Calculated properties

Q: What does r²SCAN+SOC give for Ga₄YLaCa₂Ge₄ (C2/m)?
A: The calculated band gap is 0.00 eV.

Q: What does r²SCAN-L give for Pd₄Mo₄VTi₃ (I4mm)?
A: The calculated band gap is 0.00 eV.